Calculated properties

Formula & Symmetry & Case & Theory & Remark & Result \\
\hline
monoclinic calcium hafnium tin nitride (Ca3HfSn2N6) & C2/m, monoclinic & - & MS0 & - & orientationally averaged effective hole mass (harmonic average) 0.538 m₀; energy relative to the composition-weighted average of CaHfN2 and CaSnN2 in their R-3m forms 48.82 meV/atom \\
tetragonal Al1 Cu3 Sc2 Se8 Si1 & P-4, tetragonal & - & DFT (r2SCAN) & doubtful & orientationally averaged effective hole mass (harmonic average) 3.198 m₀ \\
monoclinic ordered CdS0.4Se0.2Te0.4 & Cm, monoclinic & - & DFT-PBEsol & doubtful & orientationally averaged effective hole mass (harmonic average) 0.148 m₀ \\
orthorhombic ordered CdSe0.25Te0.75 & Amm2, orthorhombic & - & hybrid DFT (HSE06) & - & orientationally averaged effective hole mass (harmonic average) 0.252 m₀ \\
Cd3AlGa2As3Se3 & Cm & - & DFT (r2SCAN) & - & orientationally averaged effective hole mass (harmonic average) 0.166 m₀; G_VRH 28.52 GPa; E_Hill 74.09 GPa; energy relative to the composition-weighted average of CdAlAsSe and CdGaAsSe in their R3m forms 0.941 meV/atom; ν_VRH 0.299; aggregate compressional wave velocity VP 4.354 km s⁻¹ \\
monoclinic ordered Ba0.5Sr0.5RuTeO6 & C2, monoclinic & - & DFT (r2SCAN) & - & orientationally averaged effective hole mass (harmonic average) 2.018 m₀; largest on-site spin moment 1.284 Bohr magnetons; energy relative to the composition-weighted average of SrRuTeO6 and BaRuTeO6 in their P312 forms 7.079 meV/atom \\
orthorhombic cesium potassium rubidium sulfide (Cs3KRb2S6) & Imm2, orthorhombic & - & DFT-PBEsol & - & orientationally averaged effective hole mass (harmonic average) 2.579 m₀; G_VRH 4.50 GPa; E_Hill 12.23 GPa; frequency of the highest optical mode at Γ in the computed cell 483.4 cm-1; energy relative to the composition-weighted average of CsRbS2 and CsKS2 in their Imm2 forms -0.081 meV/atom; ν_VRH 0.359 \\
tetragonal strontium aluminum sulfide (SrAl2S4) & I422, tetragonal & - & DFT-PBEsol & doubtful & orientationally averaged effective hole mass (harmonic average) 1.334 m₀ \\
Sr2GeS4 & Fddd & - & DFT-PBEsol & - & orientationally averaged effective hole mass (harmonic average) 0.857 m₀ \\
Bi3Sb3S4Te5 & P1 & - & r2SCAN+D3(BJ) & - & orientationally averaged effective hole mass (harmonic average) 0.301 m₀ \\
monoclinic Hf1 S1 Se1 & C2/m, monoclinic & 2D slab, 2 ML & DFT (LDA) & - & orientationally averaged effective hole mass (harmonic average) 0.187 m₀ \\
triclinic Br2 S2 Zr1 & P-1, triclinic & 2D slab, thickness 1 layer & r2SCAN+D3(BJ)-ATM & - & orientationally averaged effective hole mass (harmonic average) 6.235 m₀ \\